Calculated properties

binary-encounter-Bethe (BEB) theory on Hartree-Fock orbitals with an ωB97M-V threshold gives gaseous SiOBr (name: bromooxosilicon) (remark: this method missed its lab check) a peak total electron-impact ionisation cross-section of 7.73 Å².
binary-encounter-Bethe (BEB) theory on G0W0 levels//ωB97X-D3(BJ) gives gaseous SnH2I2 (name: dihydridodiiodotin) (remark: this method missed its lab check) a peak total electron-impact ionisation cross-section of 16.1 Å².
binary-encounter-Bethe (BEB) theory on G0W0 levels//ωB97X-D3(BJ) predicts that gaseous LaHEt2 (name: diethylhydridolanthanum) (remark: not checked against measurements) has a peak total electron-impact ionisation cross-section of 20.3 Å² and an E(σ_max) for electron-impact ionization of 64 eV.
binary-encounter-Bethe (BEB) theory on Hartree-Fock orbitals with an ωB97M-V threshold gives gaseous AlFBr2 (name: dibromofluoroaluminium) (remark: this method missed its lab check) a peak total electron-impact ionisation cross-section of 10.6 Å².
binary-encounter-Bethe (BEB) theory on G0W0 levels//ωB97X-D3(BJ) gives gaseous PtF3 (name: platinum trifluoride) (remark: not checked against measurements) a peak total electron-impact ionisation cross-section of 9.15 Å² and an E(σ_max) for electron-impact ionization of 104 eV.
binary-encounter-Bethe (BEB) theory on G0W0 levels//ωB97X-D3(BJ) gives gaseous WHCl3 (name: trichlorohydridotungsten) (remark: not checked against measurements) a peak total electron-impact ionisation cross-section of 15.8 Å² and an E(σ_max) for electron-impact ionization of 68 eV.
binary-encounter-Bethe (BEB) theory on G0W0 levels//ωB97X-D3(BJ) predicts that gaseous SiI(NMe2)2 (name: bis(dimethylamido)iodosilicon) (remark: this method missed its lab check) has a peak total electron-impact ionisation cross-section of 26.2 Å².
binary-encounter-Bethe (BEB) theory on Hartree-Fock orbitals with an ωB97M-V threshold predicts that gaseous AsCl2(OEt) (name: dichloro(ethoxy)arsine) (remark: this method missed its lab check) has a peak total electron-impact ionisation cross-section of 15.7 Å².
binary-encounter-Bethe (BEB) theory on Hartree-Fock orbitals with an ωB97M-V threshold gives gaseous C6H5Br (name: bromobenzene) (remark: this method missed its lab check) a peak total electron-impact ionisation cross-section of 15.9 Å².
binary-encounter-Bethe (BEB) theory on G0W0 levels//ωB97X-D3(BJ) predicts that gaseous Mo(cod)(CO)2 (name: dicarbonyl(1,5-cyclooctadiene)molybdenum) (remark: not checked against measurements) has a peak total electron-impact ionisation cross-section of 35.4 Å² and an E(σ_max) for electron-impact ionization of 73 eV.
binary-encounter-Bethe (BEB) theory on G0W0 levels//ωB97X-D3(BJ) gives gaseous c-C3F6O (name: hexafluoropropylene oxide) (remark: this method missed its lab check) a peak total electron-impact ionisation cross-section of 12.3 Å².
binary-encounter-Bethe (BEB) theory on G0W0 levels//ωB97X-D3(BJ) predicts that gaseous MoCp2(NH2) (name: amidobis(cyclopentadienyl)molybdenum) (remark: not checked against measurements) has a peak total electron-impact ionisation cross-section of 36.0 Å² and an E(σ_max) for electron-impact ionization of 68 eV.